First-principles data

When the recoil ejection of AlCl from the surface of aluminum (100) (clean starting surface, added chlorine coverage 12.6 nm⁻²) (kick along the outward normal to the group fragment of 1 Al and 1 Cl as a whole with ligands that it shared with its neighbours, which has 4 Al-Al and 1 Cl-Al bonds to the surface and whose Al lies 3.74 Å below the highest atom, 1.27 nm² cell at 0 K, one trajectory after a recoil of 5.922 eV) is calculated with r2SCAN molecular dynamics, the greatest force pulling the fragment of 1 Al and 1 Cl back is 2.43 eV/Å, the rise of the fragment of 1 Al and 1 Cl at the greatest force is 0.65 Å, the angle of its flight from the normal (as the fragment of 1 Al and 1 Cl comes clear) is 27 degrees, the kinetic energy of its lateral motion (as the fragment of 1 Al and 1 Cl comes clear) is 0.08 eV, the kinetic energy of its rotation and vibration (as the fragment of 1 Al and 1 Cl comes clear) is 0.04 eV and the kinetic energy of the slab (as the fragment of 1 Al and 1 Cl comes clear) is 1.00 eV.